{"formula": "Zr2CN", "sg": "P4/mmm", "case": "+3% uniaxial strain along [001]", "xc": "DFT-LDA", "wavenumber of the lowest-lying optical phonon at the Brillouin zone centre (negative if imaginary) [cm-1]": 210.6}